Calculated properties

Within r²SCAN, H hopping between interstitial positions in tungsten (W) (Im-3m, no. 229) (at the highest-energy saddle point for 3D diffusion, H coordinated by 3 W) is found to have a closest H-W contact of 1.77 Å, a separation of the hydrogen atom from the closest ideal H-neighboring tungsten lattice site of 1.67 Å and a jump length of H of 1.12 Å. B on O's site in cubic Y2O3 (Ia-3) was studied in HSE06 (remark: the host's gap may be too narrow), where its (+4/+3) CTL above the VBM equals 2.94 eV, its (+4/+3) CTL below the CBM equals 2.72 eV, its (+3/+2) CTL above the VBM equals 3.55 eV, its (+3/+2) CTL below the CBM equals 2.10 eV, its (+2/0) CTL above the VBM equals 4.27 eV and its (+2/0) CTL below the CBM equals 1.39 eV. the RuH(a) → Ru(a) + H(a) dissociation step on the Al-terminated RuAl(100) facet was studied in r²SCAN+rVV10//rev-vdW-DF2 (remark: the same calculation in rev-vdW-DF2 missed its lab check), where its reaction barrier measured from the adsorbed reactant equals 0.80 eV. A Ga atom (neighbours O at 1.86, 1.87, 1.91 and 1.91 Å; nearest metal Ga at 2.84 Å; 1.83 Å from the defect) at an O vacancy (charge +1; the missing O was bonded to 3 Ga; nearest metals Ga at 1.7 Å, Ga at 1.8 Å, Ga at 2.3 Å, Ga at 3.4 Å and Ga at 3.4 Å) in amorphous Ga-Zn-O with Ga:Zn = 5:1 was studied in LAK on r²SCAN geometries (remark: a learned potential made the glass; this form is never the stable one in HSE06), where its spin-up minus spin-down s-electron count in the atomic PAW sphere equals 0.016 electrons, its p-orbital spin population in the atom's PAW sphere equals 0.028 electrons and its on-site d spin population (PAW sphere) equals 0.016 electrons. Na on the B site in zinc-blende boron nitride (net charge -2 per defect, number density 1 x 10^20/cm^3, scattering by free charge carriers excluded) was studied in PBEsol (partly with r²SCAN force constants) + T-matrix and Boltzmann transport (remark: the same calculation in r2SCAN missed its lab check on dopants that give free carriers; the defect's scattering is probably a little low), where its lattice thermal conductivity (T = 300 K, boundary mean free path Λb = 20 nm) equals 55.2 W/(m K), its lattice thermal conductivity (T = 300 K, boundary mean free path Λb = 100 nm) equals 128 W/(m K) and its lattice thermal conductivity (T = 300 K, boundary mean free path Λb = 1000 nm) equals 218 W/(m K). HCl/CoSi2(111) (Si-terminated) was studied in rev-vdW-DF2 (remark: this method missed its lab check on binding energies), where its Gibbs adsorption energy within the harmonic approximation at 200 °C and 10 Pa equals 0.73 eV, its Gibbs adsorption energy within the harmonic approximation at 300 °C and 10 Pa equals 0.93 eV and its Gibbs adsorption energy within the harmonic approximation at 400 °C and 10 Pa equals 1.12 eV. Within r²SCAN-D4/SMD//B3LYP-D4, the acid hydrolysis of the Si-O bond in the silicon oxynitride cluster model Si(NH2)(OH)2-OSiH3 by aqueous H3O⁺ (3 additional explicit H₂O, etchant at 1 mol L⁻¹, associative reaction path) (remark: this method missed its lab check; in ωB97M-V/SMD it lies below a neighboring minimum, so is no barrier from that side) is found to have a G(TS2) − G(separated reactants) for H transfer at 25 °C of -9.6 kJ/mol. wurtzite Ga0.75Sc0.25N with oxygen substituted on 6.25% of anion sites and a compensating cation-vacancy concentration of 2.08% of cation sites (zero stress, single Ga35Sc12N45O3 SQS, monodomain state) was studied in r²SCAN+rVV10, where its clamped-ion e33 equals -0.87 C m⁻², its internal-strain term of e33 equals 2.40 C m⁻² and its frozen-ion elastic constant C33 equals 369 GPa. rutile TiO2 ((101) film, -0.5% epitaxial strain, P21/c structure) was studied in r²SCAN+rVV10 (remark: not checked against measurements), where its avg. bond distance for Ti equals 1.951 Å, its shortest Ti bond length equals 1.942 Å, its ECN of Ti equals 6, its largest deviation of Ti from its ideal lattice site equals 0.00 Å and its largest deviation of O from its ideal lattice site equals 0.01 Å. Si(OH)3–NHSiF3 in an aqueous environment (before the bond indicated by the dash is attacked) was studied in ωB97M-V/SMD//B3LYP-D4, where its Wiberg bond order (WBO) of the silicon–nitrogen bond to the leaving group equals 0.71, its IAO partial charge of the central Si equals 1.94 e, its intrinsic atomic orbital (IAO) charge of the departing nitrogen equals -1.24 e, its HOMO energy level (E_HOMO) equals -10.990 eV and its energy of the lowest unoccupied molecular orbital (which may be diffuse) equals 0.519 eV. The band of the antisymmetric Mo-F stretch of F bonded to Mo and Ru (one mode per cell) at the reacting site after the step MoF6 → MoF5* + F* on uncovered (0001) face of ruthenium (computational cell 1.0 nm² in area) was studied in r²SCAN+rVV10 (remark: not checked against measurements; the product may have lower forms), where its IR intensity per cell with the field normal to the surface equals 0.1 km/mol. An N atom (in C6H4N3; bonded to 2 N, and to Zr of the surface) of reacted benzotriazole (split into C6H4N3 (on Zr) and H (on O)) on hydroxylated monoclinic ZrO2(-111), with 4.5 bridging OH per nm² (coverage 0.75 per nm²) was studied in HSE06 ΔSCF on r²SCAN+rVV10 geometries (remark: not checked against measurements; other products may be lower), where its core-level N 1s binding-energy shift (relative to N bonded to 2 N in gaseous benzotriazole) equals -1.13 eV. substitutional F at the O site in orthorhombic Hf0.5Zr0.5O2 between TiN(111) electrodes with an excess of 5.6 O per nm² (interface 2, 1.3 Å from the electrode's outermost plane, site bonded to 3 Ti and 1 Zr, 6.3×10¹³ /cm²) was studied in LAK (remark: one site in one model; the oxide holds a little charge at the Fermi level; only its sign was checked against measurements), where its ΔΦe, positive for increasing effective work function equals -0.06 eV. an isolated pair of neutral S and Pt atoms (lowest electronic state found, the interaction energy over the bare nuclei's repulsion) was studied in scalar-relativistic r²SCAN (remark: not checked against measurements; lacks spin-orbit coupling, which matters here), where its screening function at an interatomic distance of 1 Å equals 0.00707, its screening function at an interatomic distance of 1.1 Å equals 0.00469, its screening function at an interatomic distance of 1.2 Å equals 0.00305, its screening function at an interatomic distance of 1.3 Å equals 0.00190, its screening function at an interatomic distance of 1.4 Å equals 0.00109 and its screening function at an interatomic distance of 1.5 Å equals 0.000507. The reaction NH3 → NH2* + H* on clean (110) facet of Mo (1.12 nm² of surface per supercell) was studied in rev-vdW-DF2//r²SCAN+rVV10 (remark: r2SCAN+rVV10 missed its lab check on barriers), where its activation barrier relative to the adsorbed state equals 0.76 eV and its ΔE‡ relative to the separated reactants equals -0.36 eV. Within r²SCAN, an O vacancy in the interfacial region of orthorhombic Hf0.5Zr0.5O2(100) on amorphous SiO2 (0.7 Å into the orthorhombic Hf0.5Zr0.5O2 from interface 1, total charge +1, reaction: H in the O vacancy → the vacancy + H on a nearby anion) (remark: one path at one site in one model; only H's modes are counted; not checked against measurements) is found to have a forward-barrier shift from zero-point motion with hydrogen of 0.032 eV, a ΔZPE of the forward barrier for D of 0.022 eV, a ΔE_ZPE,rev (H) of -0.071 eV, a zero-point correction to the reverse barrier with deuterium of -0.051 eV, a ZPE(final state) − ZPE(initial state), H isotope of 0.103 eV and a zero-point vibrational energy (ZPVE) correction to the energy of reaction, deuterium case of 0.073 eV. MoCl5 adsorbed on a full inhibitor layer of acetic acid (bound by AcOH + OH* → C2H3O2* + H2O; 3.4 per nm²) on amorphous SiO2 surface with an OH density of 4.1 nm⁻² (1.45 nm² of surface per supercell) was studied in HSE06-D3(BJ)//r²SCAN+rVV10 (remark: not checked against measurements; one patch of a glass that a learned potential made; the slab has a lower form), where its adsorption energy of the intact molecule, negative when bound equals -1.16 eV. F on O's site in amorphous In-Ga-Zn oxide (In:Ga:Zn = 3:1:1) (at an O site originally bonded to Zn at 2.00 Å, Zn at 2.06 Å, In at 2.12 Å, In at 2.21 Å, Fermi level at the conduction band minimum, against ½F2 and ½O2) was studied in HSE06 (remark: a learned potential made the glass; not checked against measurements; one site in one model), where its ΔEf (charge +1) equals -1.14 eV. t-HfO2 (space group P42/nmc) with 3.12% Si on cation sites and 3.12% uncompensated V_O per O site (zero external stress, random alloy modelled by one Hf31SiO62 SQS) was studied in r²SCAN+rVV10 (remark: not checked against measurements), where its minimum pseudocubic lattice parameter equals 5.034 Å, its intermediate-length cell edge in the pseudocubic setting equals 5.036 Å and its long-axis lattice parameter of the pseudocubic cell equals 5.151 Å. Within B2GP-PLYP-D3(BJ)//ωB97X-D3(BJ), the gas-phase dissociative ionization e⁻ + Ru(CO)3(NMe3) → Ru(CO)3⁺ + NMe3 + 2 e⁻ (remark: not checked against measurements) is found to have a thermodynamic threshold (T = 0 K) of 9.61 eV. [Fe(NH3)5(H2O)]²⁺(aq) (octahedral geometry, quintet state) was studied in B3LYP-D4/C-PCM with no outer waters, where its largest harmonic vibrational wave number ν̃ equals 3840 cm⁻¹. Within r²SCAN+rVV10, a surface Ti atom (bonded to 5 N, and to F of the adsorbate; 0.1 Å above the adsorbate-free surface's top heavy atom; one of 4 alike) beside reacted SF6 (split into F2S (with no bond to the surface) and 4 × F (on Ti)) on clean TiN(100) (surface concentration Γ = 0.86 nm⁻²) (remark: other products may be lower) is found to have a distance from Ti to its nearest bonded N neighbour of 2.13 Å, a distance from Ti to its farthest bonded N neighbor of 2.27 Å and a Ti–F(ads) bond length of 1.79 Å. Within ωB97X-D3(BJ), the reactant complex of the gas-phase oxidative addition Ru(CH3)Cp(CO) + SiH2Cl2 → Ru(SiH2Cl)(CH3)CpCl(CO) (S = 0) is found to have a distance between the Si and Cl atoms whose bond is broken in the reaction of 2.08 Å, a MBO(Si–Cl) for the bond broken during the reaction of 1.08, a distance between the Ru and Si atoms that become bonded in the reaction of 2.31 Å, a Mayer bond order (MBO) of the Ru–Si bond created during the reaction of 0.86, a distance between the Ru and Cl atoms that become bonded in the reaction of 3.60 Å and a Mayer bond order (MBO) of the Ru–Cl bond created during the reaction of 0.04. An O atom (bonded to 3 In and 1 Zn at 2.01 to 2.26 Å) in amorphous In-Ga-Zn-O (In:Ga:Zn = 2:2:1) (defect-free, melt-quenched sample 1) was studied in r²SCAN (remark: such values missed their lab check; a learned potential made the glass), where its ¹⁷O quadrupole coupling constant (C_Q) equals -1.42 MHz and its EFG asymmetry parameter η equals 0.70. Within r²SCAN with HSE06 band edges, Mg in an interstitial position in α-aluminium fluoride (dopant-favourable growth limit, μ_Mg − μ_Mg(elemental) = -1.19 eV) (remark: a lower state may be missing; not checked against measurements) is found to have a defect formation energy ΔHD,q (q = +1, EF = EV) of -2.27 eV. An O atom (bonded to 3 In; to 4 In without the defect; 1.87 Å from the defect) at an O vacancy (charge +2; the missing O was bonded to 2 In and 1 Ga; nearest metals In at 2.1 Å, In at 2.2 Å, Ga at 2.2 Å, In at 3.2 Å and In at 3.9 Å) in amorphous In-Ga-Zn oxide (In:Ga:Zn = 4:1:1) was studied in LAK on r²SCAN geometries (remark: such values missed their lab check; a learned potential made the glass), where its ¹⁷O quadrupole coupling constant (C_Q) equals 5.90 MHz. Within HSE06, an Al atom (bonded to 5 O at 1.81 to 1.91 Å; 2.1 Å from the defect's centre; 1.8 Å into the amorphous Al2O3 from the interface at the Ga face (0001) of GaN) at an O vacancy (charge 0; 0.8 Å into the amorphous Al2O3 from the interface at the Ga face (0001) of GaN) in a stack of Al2O3/GaN(0001) (remark: one small model of the interface; the glass has partly ordered) is found to have an IAO partial charge on Al in the ground state of 1.26 e. wurtzite AlN with 33.3% Sc on the cation sublattice, the Sc atoms filling neighboring basal planes in turn (Al32Sc16N48 supercell, cell shape and volume relaxed to zero stress) was studied in r²SCAN+rVV10, where its effective coordination number (ECN) of Sc equals 3.9, its mean bond length of scandium atoms equals 2.040 Å, its effective coordination number (ECN) of Al equals 4.0, its mean bond length of aluminum atoms equals 1.921 Å, its effective coordination number (ECN) of N equals 3.9 and its mean bond length of nitrogen atoms equals 1.953 Å. vacant O site near the boundary between non-crystalline Al2O3 and non-crystalline InGa3Zn2O8 (2.6 Å deep in a-InGa3Zn2O8, measured from interface 1) was studied in HISS (remark: one site in one model; shallow levels aren't counted; includes a wider rearrangement of the stack; a lower structure may be missing), where its lowest-formation-energy charge state with the Fermi level at the valence band edge of amorphous InGa3Zn2O8 equals 2 e and its stable charge state at the CBM of amorphous InGa3Zn2O8 equals 0.00 e. Within r²SCAN, a Ga atom (bonded to 4 O; 2.97 Å from the defect) at an O vacancy holding one H (charge +1; as H on metal; the missing O was bonded to 2 In and 1 Zn; nearest metals Zn at 2.1 Å, In at 2.1 Å, In at 2.1 Å, Ga at 3.0 Å and Zn at 3.5 Å) in amorphous InGaZnO4 (cooled at 3 K/ps) (remark: such values missed their lab check; a learned potential made the glass; the sign means little, as η is near 1) is found to have a ⁷¹Ga quadrupolar coupling constant C_Q of -18.6 MHz and an EFG asymmetry parameter η of 0.90. interstitial H near the interface of pseudomorphic Si0.5Ge0.5 on Si(001) (1.4 Å into the Si0.5Ge0.5 from interface 1, bonded to 1 Ge + 1 Si at charge +1, bonded to 1 Si at charge -1, Fermi level at the VBM of Si0.5Ge0.5, against H2 molecules) was studied in r²SCAN (remark: one site in one model; not checked against measurements), where its ΔEf, charge state 0 equals 1.72 eV and its ΔEf, charge state -1 equals 1.56 eV. Within r²SCAN with HSE06 band edges, F in an interstitial position in copper(I) oxide (Cu2O) (Pn-3m, no. 224) (dopant-favourable growth limit, μ_F − μ_F(elemental) = -2.8 eV) (remark: a lower state may be missing; not checked against measurements) is found to have a defect formation energy ΔHD,q (q = -1, EF = EV) of 1.88 eV and a defect formation energy with EF halfway between the VBM and CBM of 0.86 eV.